Computed values

The (101) surface of Y₃Pd₂Al (P4/mmm) (9.9 Å slab) was studied in r2SCAN, where its density of states within about 0.2 eV of the Fermi level equals 0.467 states/eV per atom.

IrCu₈ (I4/mmm) was studied in optB86b-vdW, where its density of states within about 0.2 eV of the Fermi level equals 0.453 states/eV per atom.

Within PBEsol, MoIr₃ (P6₃/mmc) is found to have a density of states within about 0.2 eV of the Fermi level of 0.580 states/eV per atom.

The (001) surface of Zr₄TaN₄ (I4/m) (9.2 Å slab) was studied in optPBE-vdW, where its density of states within about 0.2 eV of the Fermi level equals 0.370 states/eV per atom.

Sc₃CoIn₃Ge₂ (P6̄2m) was studied in LDA, where its density of states within about 0.2 eV of the Fermi level equals 0.386 states/eV per atom.

Within vdW-DF-cx, the (100) surface of Y2HfRh2 (P4/mbm) (6.9 Å film) is found to have a density of states within about 0.2 eV of the Fermi level of 1.083 states/eV per atom.

The (100) surface of Y₂Cu₂O₅ (C2/m) (22.9 Å slab) was studied in HSE06, where its density of states within about 0.2 eV of the Fermi level equals 0.201 states/eV per atom.

La₂AsBi (R3̄m) was studied in BEEF-vdW, where its density of states within about 0.2 eV of the Fermi level equals 0.138 states/eV per atom.

Within r2SCAN, a (0001) film of Pd3Cu (about 9 Å thick) is found to have a density of states within about 0.2 eV of the Fermi level of 1.132 states/eV per atom.

The (110) surface of Mg₃PtAu₂ (P4/mmm) (6.7 Å slab) was studied in WC, where its density of states within about 0.2 eV of the Fermi level equals 0.309 states/eV per atom.

Within MS0, the (010) surface of MnCr₂TeO₈ (Cmmm) (9.6 Å slab) (remark: not the ground state) is found to have a density of states within about 0.2 eV of the Fermi level of 0.093 states/eV per atom, a spin polarisation near the Fermi level of 97.43 % and a largest spin moment on one atom of 3.087 μB.

Within PBEsol, ZrAl₂Si (I4/mmm) is found to have a density of states within about 0.2 eV of the Fermi level of 0.427 states/eV per atom, a mean Fermi velocity of 5.092 10⁵ m/s, a shear modulus (Hill average) of 81.33 GPa, a Young's modulus (Hill average) of 198.7 GPa, an elastic constant C11 of 217.7 GPa and an elastic constant C12 of 117.8 GPa.

The (010) surface of HfTiNiSi3 (Amm2) (3.7 Å film) was studied in r2SCAN, where its density of states within about 0.2 eV of the Fermi level equals 0.428 states/eV per atom, its spin polarisation near the Fermi level equals -1.29 % and its largest spin moment on one atom equals 1.104 μB.

Within PBEsol, RuIr₂Co₂ (R3̄m) is found to have a density of states within about 0.2 eV of the Fermi level of 1.250 states/eV per atom, a spin polarisation near the Fermi level of -10.32 %, a shear modulus (Hill average) of 183.8 GPa, a Young's modulus (Hill average) of 458.0 GPa, an elastic constant C11 of 601.6 GPa and an elastic constant C12 of 189.8 GPa.

The (112̄0) surface of Hf₃RhS₆ (R3̄) (12.1 Å slab) was studied in HSE06, where its density of states within about 0.2 eV of the Fermi level equals 0.204 states/eV per atom.

Pt₄Ni₅ (I4/mmm) was studied in r2SCAN, where its density of states within about 0.2 eV of the Fermi level equals 1.150 states/eV per atom, its spin polarisation near the Fermi level equals -73.78 % and its largest spin moment on one atom equals 0.987 μB.